Relaxed structures from a DFT study of these cases:
- C on O's site with added H near the interface of amorphous HfO2 on amorphous InGaZnO4
- C on O's site near the interface of amorphous HfO2 on amorphous InGaZnO4

They can include metastable forms and reference structures, such as a clean host or a free molecule. Learned potentials proposed many of the starting structures, and made any amorphous part.

A periodic cell (CGa20HHf40In20O159Zn20, charge +2, net moment 1 μB), relaxed in r2SCAN:
261
Lattice="11 0 0 0 11 0 0 0 26.3517" pbc="T T T"
O 7.907 1.053 0.047
O 6.058 8.379 0.107
In 1.744 9.241 0.182
O 5.192 0.083 0.443
O 4.44 5.653 0.413
Ga 0.847 4.435 0.66
O 3.432 8.183 0.651
In 9.464 2.317 0.851
O 10.355 5.661 0.924
Zn 5.12 1.991 1.032
O 0.161 8.04 1.147
In 1.532 1.163 1.431
Zn 6.987 7.488 1.608
In 4.823 9.455 1.642
O 7.554 9.818 1.58
O 7.183 5.43 1.713
O 1.855 5.444 1.914
In 9.669 9.613 1.857
O 1.032 10.257 1.929
Zn 7.284 0.65 1.985
O 0.668 2.988 1.971
O 3.39 2.051 2.053
In 3.698 6.521 2.204
O 6.57 2.389 2.332
Ga 8.976 5.555 2.282
O 8.777 7.513 2.359
Ga 0.679 6.817 2.454
O 9.361 0.829 2.618
O 9.168 3.682 2.692
Zn 2.854 3.765 2.784
O 5.384 7.681 2.787
Zn 6.206 4.197 2.928
O 2.019 7.88 3.126
O 4.456 4.76 3.409
O 10.484 5.984 3.641
C 4.657 10.464 3.63
O 5.94 10.942 3.629
Ga 1.37 9.527 3.714
Zn 3.467 1.115 3.752
Zn 8.099 2.423 3.848
In 0.061 3.91 3.82
O 10.403 9.351 3.919
O 1.462 0.541 4.125
O 1.976 3.999 4.509
O 7.699 5.969 4.522
In 9.155 7.591 4.547
H 4.473 9.776 4.469
In 10.281 0.489 4.607
In 5.794 7.168 4.779
O 3.676 6.741 4.939
O 6.751 3.277 4.987
O 7.336 8.621 5.009
Ga 7.001 10.358 5.041
O 10.286 2.614 5.221
O 8.234 0.73 5.264
O 3.659 1.879 5.51
In 3.643 4.7 5.541
O 2.067 9.365 5.48
Ga 7.282 4.792 5.887
Zn 5.438 2.119 6.044
Ga 3.015 7.924 6.141
In 2.035 0.594 6.24
O 5.656 5.577 6.301
O 5.99 0.086 6.389
O 9.957 7.531 6.478
O 10.991 10.763 6.486
O 4.787 8.429 6.69
Zn 0.433 8.789 6.843
Ga 10.665 3.061 6.989
Ga 7.772 1.035 7.153
O 0.104 4.783 7.399
O 8.369 4.888 7.372
O 1.853 7.411 7.447
Ga 4.905 10.079 7.517
O 3.294 4.481 7.579
Ga 9.782 6.104 7.592
O 1.003 1.915 7.675
O 6.484 2.297 7.678
Zn 5.581 6.912 7.736
O 9.22 2.185 7.795
O 3.175 10.67 7.753
O 8.482 10.581 8.033
Zn 1.765 5.591 8.133
In 10.408 0.388 8.474
O 7.22 7.258 8.68
O 0.61 9.54 8.831
In 7.8 3.502 8.942
O 5.787 10.404 9.065
Zn 2.04 2.268 9.223
Ga 4.212 4.513 9.271
O 4.526 6.417 9.257
O 10.282 6.676 9.324
In 7.592 9.18 9.266
Ga 2.392 9.965 9.318
Zn 5.509 1.384 9.452
O 3.952 2.656 9.565
O 6.111 4.468 10.022
O 3.693 8.882 9.998
O 2.414 5.376 10.12
Ga 10.912 8.332 10.081
O 2.169 0.451 10.315
O 7.192 1.954 10.255
O 10.099 0.926 10.429
Ga 3.175 7.123 10.545
O 9.062 3.968 10.565
In 6.344 6.589 10.565
O 9.292 9.036 10.597
Ga 9.653 5.694 10.783
O 1.351 2.737 10.987
O 1.426 7.927 11.057
O 6.518 8.759 11.096
Ga 4.952 9.828 11.122
O 5.092 0.658 11.323
In 8.307 0.646 11.367
Zn 0.658 0.612 11.587
In 3.419 1.818 11.609
O 8.199 6.428 11.613
Zn 6.747 3.318 11.708
Ga 1.722 4.397 11.663
O 0.02 5.214 11.906
O 4.559 6.735 11.875
O 3.516 3.901 12.145
In 9.871 3.221 12.434
In 8.588 8.439 12.551
O 0.281 9.943 12.565
O 4.241 9.399 12.787
O 7.926 2.165 12.878
Ga 4.473 5.221 12.887
Ga 1.068 8.326 12.96
O 8.083 10.495 13.029
O 6.198 4.524 13.143
O 10.769 1.55 13.21
O 2.649 0.991 13.342
O 10.4 7.477 13.34
O 2.024 6.689 13.432
Zn 5.53 8.238 13.493
O 1.188 3.91 13.592
Zn 7.773 5.78 13.7
O 7.228 7.609 13.841
O 9.396 4.591 13.974
Zn 10.26 10.703 13.953
Hf 0.229 5.721 14.115
Zn 3.291 10.3 14.161
Hf 1.427 2.111 14.462
Hf 7.423 0.969 14.62
O 4.263 5.511 14.713
O 1.853 8.849 14.736
O 5.655 2.254 15.05
Hf 2.993 7.126 15.259
O 4.713 8.21 15.319
Hf 5.68 4.232 15.383
O 8.964 10.877 15.396
O 0.666 0.306 15.523
O 8.434 2.359 15.71
O 7.348 5.207 15.672
O 6.088 10.834 15.716
O 2.877 2.609 15.841
O 1.646 5.655 15.817
O 0.101 2.788 15.933
O 10.195 6.022 15.894
O 3.357 10.715 16.067
Hf 9.188 4.271 16.177
Hf 4.516 1.263 16.501
Hf 10.001 1.156 16.569
Hf 1.309 9.729 16.701
Hf 5.833 9.051 16.762
O 7.515 8.071 16.917
O 2.402 7.85 17.131
O 10.801 8.267 17.127
O 5.381 4.279 17.32
Hf 0.593 6.413 17.422
Hf 1.754 3.349 17.465
O 10.877 4.347 17.635
O 10.459 10.607 17.842
O 5.083 7.409 17.902
O 5.839 1.465 18.024
O 8.303 4.628 17.953
Hf 6.74 6.114 18.122
Hf 9.038 8.766 18.127
O 9.328 2.003 18.293
O 3.459 2.275 18.254
O 2.238 10.257 18.353
O 2.111 5.14 18.537
O 5.096 9.92 18.53
O 7.953 10.414 18.578
O 1.019 1.979 18.665
Hf 3.544 8.494 18.983
Hf 5.203 3.217 19.116
O 8.109 7.19 19.176
Hf 9.799 3.822 19.28
O 10.589 6.123 19.31
Hf 9.635 0.452 19.629
Hf 6.294 0.255 19.73
Hf 2.543 0.846 19.659
O 5.83 5.293 19.679
O 1.671 7.764 19.678
O 9.978 8.88 19.994
O 6.822 2.491 20.14
Hf 1.39 5.759 20.348
O 4.54 1.268 20.363
O 0.461 0.181 20.628
O 8.629 4.813 20.552
O 2.958 9.916 20.617
O 0.425 4.025 20.688
O 4.266 7.605 20.651
O 9.615 2.251 20.768
O 4.144 3.829 20.759
O 8.098 0.175 20.939
Hf 9.263 6.747 20.879
Hf 0.815 9.114 21.01
O 2.249 1.981 21.382
Hf 4.692 5.708 21.547
O 5.966 9.933 21.459
Hf 7.544 3.515 21.692
O 0.176 7.027 21.743
Hf 0.348 2.261 21.804
O 7.878 7.863 21.838
O 2.558 5.923 21.968
Hf 4.17 9.204 22.221
Hf 4.115 2.338 22.27
O 6.533 5.191 22.255
Hf 7.855 9.798 22.399
O 2.071 8.68 22.618
O 10.059 9.536 22.624
O 3.995 0.222 22.811
O 6.149 2.408 22.861
O 8.986 5.723 22.852
O 5.104 7.368 23.073
O 4.164 4.282 23.183
O 8.67 2.952 23.295
O 0.392 3.46 23.449
Hf 1.526 6.937 23.416
O 0.504 0.871 23.467
Hf 7.258 6.725 23.515
O 8.527 0.137 24.037
O 7.282 8.753 24.144
O 3.231 2.148 24.276
Hf 9.638 4.488 24.341
Hf 10.395 10.418 24.339
O 6.134 0.292 24.541
O 4.008 9.244 24.491
Hf 7.269 2.019 24.576
O 0.106 6.033 24.644
O 2.958 6.319 24.697
Hf 4.122 0.231 24.802
O 5.917 5.805 24.846
Hf 1.183 2.201 24.876
O 0.575 8.626 24.88
Hf 4.008 4.314 25.144
Hf 4.603 7.372 25.246
O 8.493 6.337 25.257
O 5.541 3.009 25.736
O 8.22 3.609 25.68
Hf 7.267 10.038 25.777
O 10.734 3.453 25.855
Hf 10.132 7.293 25.87
O 2.402 0.241 25.998
O 2.257 3.688 26.029
O 9.311 9.324 25.971
O 10.95 0.965 26.132
Zn 6.793 4.83 26.275

A periodic cell (CGa20HHf40In20O159Zn20, charge +2, net moment 1 μB), relaxed in r2SCAN:
261
Lattice="11 0 0 0 11 0 0 0 26.3517" pbc="T T T"
O 7.963 1.075 0.035
O 6.159 8.362 0.115
In 1.876 9.272 0.186
O 5.148 0.098 0.421
O 4.443 5.659 0.468
Ga 0.843 4.453 0.592
O 3.576 8.249 0.702
In 9.562 2.296 0.843
O 10.388 5.734 0.959
Zn 5.13 1.968 1.098
O 0.176 8.201 1.199
In 1.608 1.164 1.426
Zn 6.943 7.314 1.57
O 7.218 5.355 1.716
In 5.089 9.523 1.736
O 7.424 9.917 1.662
O 1.851 5.486 1.8
O 0.593 2.956 1.863
In 9.533 9.534 1.887
Zn 7.461 0.764 1.982
O 3.367 2.202 1.971
O 1.852 10.26 2.064
In 3.684 6.648 2.237
Ga 8.984 5.506 2.329
O 6.618 2.368 2.353
Ga 0.618 6.8 2.407
O 8.736 7.507 2.369
O 9.53 0.672 2.505
Zn 3.026 4.009 2.455
O 9.173 3.618 2.687
O 5.425 7.687 2.829
Zn 6.239 4.153 2.995
O 1.986 7.729 3.193
O 4.524 4.824 3.424
O 10.473 5.92 3.629
Ga 1.477 9.459 3.688
O 4.688 0.805 3.815
In 0.108 3.821 3.76
C 5.033 10.552 3.807
O 10.511 9.315 3.859
Zn 3 1.879 3.967
Zn 8.169 2.466 4.001
O 1.35 0.753 4.223
H 4.266 9.846 4.194
O 2.094 3.831 4.257
O 7.712 5.916 4.517
In 10.254 0.411 4.601
In 9.132 7.574 4.562
In 5.794 7.137 4.817
Ga 6.766 10.309 4.763
O 6.72 3.269 5.007
O 3.662 6.685 4.975
O 7.341 8.612 5.023
O 8.14 0.639 5.095
O 10.166 2.632 5.181
O 2.242 9.469 5.378
In 3.628 4.61 5.552
O 3.535 2.198 5.843
Ga 7.268 4.774 5.91
Zn 5.4 2.054 6.005
Ga 3.004 7.937 6.105
O 5.998 0.054 6.34
In 2.01 0.579 6.277
O 5.655 5.557 6.326
O 9.913 7.498 6.485
O 10.976 10.679 6.485
O 4.777 8.399 6.689
Zn 0.353 8.767 6.903
Ga 10.572 3.049 6.969
Ga 7.694 0.905 7.063
O 0.081 4.764 7.36
O 8.366 4.829 7.383
O 1.79 7.463 7.378
Ga 4.907 10.061 7.481
O 3.244 4.597 7.595
Ga 9.747 6.072 7.6
O 0.908 1.895 7.671
O 9.149 2.108 7.723
O 6.459 2.213 7.669
Zn 5.551 6.891 7.755
O 3.172 10.649 7.754
O 8.473 10.517 7.996
Zn 1.709 5.65 8.135
In 10.358 0.374 8.469
O 7.216 7.21 8.681
In 7.761 3.424 8.923
O 0.582 9.537 8.861
O 5.784 10.375 9.032
Zn 1.99 2.288 9.188
In 7.573 9.141 9.246
Ga 4.169 4.521 9.271
O 4.513 6.425 9.295
O 10.287 6.657 9.318
Ga 2.374 9.965 9.32
Zn 5.47 1.369 9.402
O 3.902 2.661 9.527
O 6.082 4.443 10.009
O 3.662 8.879 10.013
O 2.374 5.402 10.126
Ga 10.892 8.323 10.106
O 2.119 0.463 10.291
O 7.139 1.931 10.273
O 10.043 0.921 10.426
O 9.051 3.941 10.523
In 6.333 6.558 10.57
Ga 3.16 7.125 10.58
O 9.264 9.013 10.6
Ga 9.632 5.667 10.762
O 1.315 2.746 10.966
O 1.406 7.924 11.076
O 6.501 8.743 11.086
Ga 4.938 9.814 11.114
O 5.04 0.645 11.268
In 8.256 0.618 11.368
Zn 0.615 0.614 11.568
In 3.379 1.815 11.569
O 8.188 6.401 11.613
Zn 6.701 3.297 11.701
Ga 1.699 4.398 11.653
O 10.988 5.198 11.905
O 4.55 6.733 11.904
O 3.508 3.901 12.103
In 9.839 3.205 12.411
In 8.571 8.424 12.555
O 0.262 9.944 12.558
O 4.244 9.403 12.79
O 7.905 2.152 12.877
Ga 4.455 5.201 12.891
Ga 1.053 8.331 12.971
O 8.054 10.479 13.039
O 6.181 4.505 13.143
O 10.766 1.558 13.207
O 2.649 1.002 13.332
O 10.389 7.475 13.344
O 2.013 6.691 13.432
Zn 5.514 8.212 13.483
O 1.208 3.919 13.586
Zn 7.767 5.758 13.69
O 7.214 7.585 13.838
O 9.395 4.573 13.973
Zn 10.26 10.708 13.953
Hf 0.221 5.715 14.107
Zn 3.287 10.311 14.151
Hf 1.429 2.12 14.452
Hf 7.42 0.964 14.624
O 4.251 5.498 14.716
O 1.85 8.853 14.734
O 5.654 2.252 15.065
Hf 2.989 7.125 15.254
O 4.716 8.195 15.321
Hf 5.677 4.231 15.389
O 8.965 10.874 15.395
O 0.669 0.308 15.517
O 8.436 2.354 15.709
O 7.351 5.196 15.664
O 6.087 10.831 15.724
O 2.879 2.603 15.844
O 1.647 5.654 15.814
O 0.105 2.791 15.931
O 10.195 6.019 15.889
O 3.355 10.711 16.062
Hf 9.191 4.267 16.173
Hf 4.518 1.256 16.509
Hf 10.006 1.156 16.562
Hf 1.322 9.737 16.703
Hf 5.838 9.043 16.757
O 7.526 8.074 16.926
O 2.406 7.854 17.131
O 10.806 8.271 17.128
O 5.392 4.297 17.33
Hf 0.596 6.416 17.414
Hf 1.762 3.352 17.466
O 10.889 4.354 17.632
O 10.477 10.615 17.841
O 5.093 7.415 17.915
O 5.852 1.476 18.024
O 8.314 4.639 17.953
Hf 6.755 6.122 18.131
Hf 9.051 8.773 18.135
O 9.343 2.015 18.284
O 3.471 2.28 18.257
O 2.256 10.265 18.357
O 2.124 5.148 18.533
O 5.11 9.931 18.524
O 7.975 10.426 18.581
O 1.032 1.989 18.679
Hf 3.558 8.505 18.989
Hf 5.216 3.224 19.116
O 8.125 7.201 19.185
Hf 9.817 3.834 19.277
O 10.611 6.137 19.311
Hf 9.662 0.469 19.624
Hf 6.316 0.264 19.726
Hf 2.558 0.852 19.667
O 5.856 5.302 19.695
O 1.693 7.779 19.693
O 9.996 8.887 20.007
O 6.839 2.503 20.139
Hf 1.413 5.772 20.345
O 4.559 1.281 20.364
O 0.482 0.186 20.631
O 8.651 4.829 20.551
O 2.978 9.925 20.627
O 0.443 4.043 20.684
O 4.288 7.62 20.661
O 9.64 2.265 20.754
O 4.163 3.844 20.762
O 8.125 0.194 20.938
Hf 9.288 6.761 20.884
Hf 0.835 9.124 21.028
O 2.271 1.99 21.392
O 5.995 9.943 21.454
Hf 4.722 5.725 21.557
Hf 7.563 3.534 21.684
Hf 0.367 2.283 21.801
O 0.202 7.035 21.753
O 7.907 7.877 21.85
O 2.582 5.93 21.973
Hf 4.204 9.213 22.225
Hf 4.143 2.357 22.265
O 6.562 5.212 22.272
Hf 7.896 9.814 22.393
O 2.098 8.688 22.637
O 10.093 9.54 22.655
O 4.03 0.232 22.806
O 9.011 5.743 22.848
O 6.179 2.433 22.868
O 5.133 7.38 23.086
O 4.202 4.31 23.187
O 8.717 2.956 23.262
O 0.439 3.48 23.436
Hf 1.565 6.939 23.418
O 0.501 0.89 23.466
Hf 7.276 6.75 23.531
O 8.553 0.154 24.04
O 7.271 8.797 24.13
O 3.275 2.179 24.259
Hf 9.675 4.505 24.305
Hf 10.422 10.44 24.372
O 6.161 0.331 24.546
O 4.036 9.259 24.513
Hf 7.319 2.04 24.563
O 0.145 6.055 24.671
O 2.996 6.352 24.717
Hf 4.144 0.256 24.796
Hf 1.235 2.187 24.87
O 5.943 5.825 24.886
O 0.609 8.669 24.935
Hf 4.041 4.335 25.145
O 8.54 6.414 25.244
Hf 4.638 7.397 25.289
O 8.252 3.644 25.631
O 5.568 3.03 25.772
O 10.748 3.453 25.811
Hf 7.265 10.067 25.76
O 2.374 0.307 25.892
Hf 10.168 7.335 25.886
O 2.271 3.724 25.982
O 9.274 9.337 26.005
O 10.988 0.932 26.147
Zn 6.772 4.747 26.287

A periodic cell (CGa20HHf40In20O159Zn20, charge +3), relaxed in r2SCAN:
261
Lattice="11 0 0 0 11 0 0 0 26.3517" pbc="T T T"
O 7.898 1.041 0.035
In 1.795 9.272 0.034
O 10.964 0.921 0.073
O 5.971 8.399 0.104
O 4.468 5.6 0.414
O 5.086 0.097 0.496
O 3.364 8.048 0.576
Ga 0.864 4.393 0.686
In 9.443 2.303 0.888
Zn 5.093 2.03 1.006
O 10.424 5.769 0.993
O 0.17 8.279 1.168
In 1.534 1.095 1.571
Zn 6.909 7.584 1.632
In 4.515 9.503 1.602
O 7.469 9.815 1.568
O 7.142 5.483 1.735
In 9.52 9.582 1.848
Zn 7.241 0.661 1.924
O 1.852 5.412 1.912
O 0.712 2.993 2.037
O 2.265 10.157 1.981
O 3.409 2.075 2.054
In 3.679 6.506 2.176
Ga 8.928 5.563 2.32
O 6.521 2.361 2.37
Ga 0.625 6.813 2.357
O 8.741 7.538 2.366
O 9.317 0.79 2.636
O 9.161 3.683 2.671
Zn 2.862 3.767 2.817
O 5.266 7.874 2.804
Zn 6.196 4.186 2.93
O 1.974 7.709 3.189
O 4.466 4.818 3.421
O 10.462 5.979 3.629
Ga 1.532 9.461 3.62
Zn 3.491 1.054 3.662
O 6.07 10.857 3.709
In 0.1 3.934 3.841
O 10.545 9.386 3.785
C 4.856 10.515 3.827
O 1.404 0.604 3.946
Zn 8.124 2.41 3.852
O 7.719 5.962 4.486
In 9.232 7.569 4.535
In 10.334 0.482 4.575
O 2.026 3.972 4.571
In 5.835 7.181 4.746
H 4.652 9.849 4.684
O 6.76 3.277 4.973
O 3.739 6.833 4.95
O 7.419 8.591 4.995
O 10.294 2.629 5.213
Ga 7.17 10.315 5.2
O 8.312 0.747 5.308
O 2.33 9.519 5.316
O 3.747 1.634 5.444
In 3.649 4.829 5.547
Ga 7.297 4.795 5.872
Zn 5.466 2.123 6.036
Ga 3.083 8.04 6.128
In 2.065 0.554 6.198
O 5.689 5.609 6.286
O 6.062 0.09 6.423
O 0.065 10.696 6.445
O 9.955 7.535 6.481
O 4.857 8.474 6.714
Zn 0.409 8.77 6.914
Ga 10.691 3.08 6.979
Ga 7.806 1.083 7.201
O 0.119 4.808 7.391
O 8.378 4.893 7.36
O 1.864 7.473 7.352
O 1.025 1.9 7.628
O 3.303 4.527 7.565
Ga 9.777 6.111 7.61
Ga 4.936 10.115 7.56
O 6.499 2.341 7.668
Zn 5.624 6.932 7.738
O 9.257 2.207 7.814
O 3.187 10.655 7.758
O 8.52 10.574 7.995
Zn 1.775 5.648 8.116
In 10.445 0.394 8.454
O 7.26 7.274 8.686
O 0.62 9.543 8.846
In 7.808 3.538 8.959
O 5.826 10.452 9.095
Zn 2.036 2.28 9.203
Ga 4.212 4.544 9.272
O 4.547 6.445 9.251
O 10.304 6.699 9.325
In 7.616 9.201 9.279
Ga 2.406 9.98 9.334
Zn 5.51 1.429 9.479
O 3.948 2.686 9.544
O 6.114 4.484 10.032
O 3.717 8.906 10.001
O 2.418 5.419 10.095
Ga 10.92 8.355 10.119
O 7.214 1.967 10.246
O 2.158 0.477 10.304
O 10.117 0.915 10.407
O 9.088 3.989 10.56
In 6.355 6.609 10.572
Ga 3.196 7.152 10.557
O 9.297 9.048 10.612
Ga 9.66 5.719 10.787
O 1.349 2.773 10.956
O 1.448 7.954 11.068
O 6.524 8.776 11.096
Ga 4.972 9.864 11.134
O 5.077 0.701 11.331
In 8.338 0.671 11.374
Zn 0.658 0.604 11.592
In 3.394 1.85 11.607
Ga 1.713 4.43 11.642
O 8.204 6.446 11.617
Zn 6.743 3.323 11.718
O 0.027 5.251 11.907
O 4.566 6.752 11.881
O 3.5 3.935 12.128
In 9.878 3.243 12.443
In 8.587 8.451 12.567
O 0.263 9.936 12.561
O 4.251 9.425 12.787
O 7.923 2.18 12.877
Ga 4.469 5.236 12.891
Ga 1.066 8.328 12.976
O 8.069 10.508 13.022
O 6.191 4.534 13.147
O 10.747 1.542 13.188
O 2.612 0.99 13.32
O 2.022 6.683 13.434
O 10.397 7.484 13.356
Zn 5.524 8.249 13.495
O 1.152 3.899 13.581
Zn 7.766 5.792 13.719
O 7.221 7.618 13.846
O 9.382 4.603 13.977
Zn 10.245 10.702 13.955
Hf 0.222 5.723 14.124
Zn 3.279 10.31 14.153
Hf 1.4 2.104 14.459
Hf 7.402 0.968 14.615
O 4.254 5.506 14.717
O 1.85 8.848 14.732
O 5.633 2.248 15.039
Hf 2.989 7.12 15.26
O 4.703 8.211 15.314
Hf 5.672 4.225 15.377
O 8.938 10.87 15.395
O 0.636 0.297 15.516
O 8.408 2.355 15.715
O 7.333 5.213 15.693
O 6.068 10.831 15.712
O 2.852 2.601 15.83
O 1.635 5.65 15.817
O 0.07 2.775 15.93
O 10.184 6.015 15.904
O 3.326 10.719 16.06
Hf 9.178 4.262 16.183
Hf 4.495 1.258 16.493
Hf 9.971 1.143 16.574
Hf 1.295 9.724 16.694
Hf 5.83 9.043 16.755
O 7.506 8.052 16.909
O 2.394 7.845 17.127
O 10.794 8.258 17.125
O 5.359 4.264 17.311
Hf 0.584 6.404 17.425
Hf 1.736 3.331 17.461
O 10.864 4.33 17.637
O 10.439 10.596 17.846
O 5.075 7.4 17.892
O 5.823 1.46 18.017
O 8.293 4.605 17.963
Hf 6.734 6.098 18.102
Hf 9.025 8.753 18.116
O 3.437 2.257 18.244
O 9.307 1.986 18.306
O 2.217 10.247 18.352
O 2.101 5.115 18.532
O 5.074 9.913 18.516
O 7.932 10.395 18.569
O 0.996 1.969 18.673
Hf 3.533 8.479 18.962
Hf 5.183 3.211 19.104
O 8.102 7.168 19.163
Hf 9.791 3.802 19.286
O 10.579 6.09 19.314
Hf 9.62 0.437 19.637
Hf 6.269 0.25 19.706
Hf 2.509 0.835 19.659
O 5.815 5.278 19.666
O 1.657 7.73 19.659
O 9.966 8.843 19.986
O 6.794 2.48 20.142
Hf 1.381 5.722 20.341
O 4.509 1.26 20.355
O 0.436 0.15 20.644
O 8.622 4.794 20.562
O 4.247 7.592 20.637
O 2.926 9.888 20.609
O 4.102 3.824 20.735
O 0.41 4.001 20.718
O 9.597 2.233 20.788
O 8.066 0.154 20.927
Hf 9.249 6.73 20.868
Hf 0.809 9.076 20.981
O 2.212 1.948 21.408
O 5.922 9.915 21.441
Hf 4.686 5.697 21.525
Hf 7.535 3.49 21.691
O 0.164 6.997 21.738
O 7.844 7.83 21.827
Hf 0.318 2.255 21.852
O 2.549 5.9 21.959
Hf 4.093 2.341 22.241
O 6.524 5.178 22.245
Hf 4.126 9.174 22.203
Hf 7.779 9.77 22.367
O 2.046 8.645 22.612
O 9.998 9.482 22.6
O 3.971 0.201 22.792
O 6.132 2.385 22.861
O 8.979 5.699 22.875
O 5.055 7.362 23.063
O 4.169 4.271 23.157
O 8.659 2.93 23.306
Hf 1.509 6.892 23.4
O 0.387 3.427 23.507
Hf 7.254 6.699 23.512
O 0.401 0.858 23.558
O 8.453 0.101 24.008
O 7.2 8.735 24.125
O 3.205 2.162 24.246
Hf 9.648 4.458 24.343
Hf 10.305 10.345 24.285
O 3.917 9.242 24.53
O 6.079 0.302 24.594
Hf 7.242 2.026 24.584
O 0.097 6.017 24.669
O 2.947 6.264 24.686
Hf 4.075 0.248 24.758
O 5.914 5.798 24.829
O 0.533 8.603 24.846
Hf 1.193 2.124 24.97
Hf 3.98 4.301 25.116
Hf 4.588 7.351 25.222
O 8.498 6.379 25.276
O 5.531 3.001 25.717
O 8.198 3.628 25.687
Hf 7.199 10.004 25.755
O 2.295 0.314 25.86
O 10.716 3.427 25.913
Hf 10.131 7.304 25.881
O 9.237 9.296 25.939
O 2.255 3.654 26.034
Zn 6.759 4.851 26.292
